Simulation summary

crystal	system	theory	remark	result
a-InGaZnO4 (cooling rate 3 K/ps)	In atom (neighbours O at 2.08, 2.11, 2.21, 2.22, 2.26 and 2.58 Å; nearest metal Ga at 3.06 Å; 4.84 Å from the defect) at an O vacancy (charge +1; the missing O was bonded to 1 In, 1 Ga and 1 Zn; nearest metals In at 1.8 Å, Ga at 2.2 Å, Zn at 2.2 Å, Zn at 2.8 Å and Ga at 3.0 Å)	r2SCAN	a learned potential made the glass; it may ionize in a larger cell; this form is never the stable one in HSE06	net s spin on the atom (in its PAW sphere) 0.003 electrons; net p spin on the atom (in its PAW sphere) 0.000 electrons; net d spin on the atom (in its PAW sphere) 0.000 electrons
an O vacancy near the interface of amorphous HfO2 on amorphous SiO2	3.1 Å into the amorphous SiO2 from interface 1, at a site bonded to 2 Si	HSE06	one site in one model	net spin moment (charge state -1) 1 μB; shortest distance across the vacancy, Si-Si (charge state -1) 2.88 Å; largest Hirshfeld spin of one atom, on Si (charge state -1) 0.41 μB
zinc blende GaAs	point defect Ru_i	HSE06	-	distance from the Ru atom to its nearest neighbour, Ga (charge +2) 2.56 Å; distance from the Ru atom to its nearest neighbour, Ga (charge +1) 2.53 Å; distance from the Ru atom to its nearest neighbour, Ga (charge 0) 2.52 Å
AlMe2Cl adsorbed on Si(100)-(2×1), with one NH2 and one H on each dimer, and every NH2 on the same side of the row	coverage 0.85 per nm², intact	ωB97M-V//r²SCAN+rVV10	not checked against measurements	adsorption energy (against half a free [AlMe2Cl]2 molecule) -0.98 eV
Ge(100)-2×1 with both atoms of every dimer capped by a single H	reaction Ge-H* + SiMe3(NMe2) → Ge-NMe2* + SiHMe3 (ligand's swap with surface hydrogen), 1.28 nm² cell	r²SCAN+rVV10	-	length of the new Ge-N bond in the product 1.86 Å
non-crystalline Ta2O5 with 4.7 surface OH groups per square nanometer	reaction O-H* + Ru(EtCp)2 → O-Ru(EtCp)* + EtCpH (Ru(EtCp)2 = bis(ethylcyclopentadienyl)ruthenium) at a full inhibitor layer of trimethoxy(propyl)silane (bound by Si(nPr)(OMe)3 + H* → SiC5H13O2* + CH4O; 1.6 per nm²), less one molecule per cell,, 1.27 nm² cell, gas at 10 Pa	transition-state theory on r²SCAN+rVV10	not checked against measurements; one patch of a glass that a learned potential made; the slab has a lower form; with estimated vibrations	Arrhenius activation energy of desorption of the gaseous product (250 °C) 1.91 eV; log10 of the prefactor of desorption of the gaseous product in s⁻¹ (250 °C) 19.6; log10 of the rate constant of desorption of the gaseous product in s⁻¹ (250 °C) 1.3
Ga2O3 with an amorphous structure	Ga atom (neighbours O at 1.89 and 1.92 Å; H at 1.58 Å; nearest metal Ga at 3.03 Å; 1.2 Å from the defect) with the most spin in its sphere at an O vacancy holding one H (charge 0; as H on metal; the missing O was bonded to 2 Ga; nearest metals Ga at 1.2 Å, Ga at 2.2 Å, Ga at 3.2 Å, Ga at 3.5 Å and Ga at 3.5 Å)	HSE06 on r²SCAN geometries	not checked against measurements; a learned potential made the glass; this method's Ga and In couplings were 30 to 70% too small in two measured radicals; the isotropic part lacks core polarization; this form is never the stable one in HSE06	isotropic ⁶⁹Ga hyperfine coupling 1512 MHz; principal ⁶⁹Ga hyperfine value (smallest in size) 1408 MHz; principal ⁶⁹Ga hyperfine value (middle in size) 1415 MHz; principal ⁶⁹Ga hyperfine value (largest in size) 1713 MHz
amorphous phase of In-Ga-Zn-O with 4:2:3 cation stoichiometry	O atom (bonded to 1 Ga and 3 Zn; 3.73 Å from the defect) at an O vacancy (charge +2; the missing O was bonded to 2 In, 1 Ga and 1 Zn; nearest metals Ga at 2.0 Å, In at 2.1 Å, In at 2.5 Å, Zn at 2.6 Å and Zn at 3.2 Å)	r2SCAN	such values missed their lab check; a learned potential made the glass	quadrupole coupling C_Q of ¹⁷O 3.48 MHz; field-gradient asymmetry η 0.77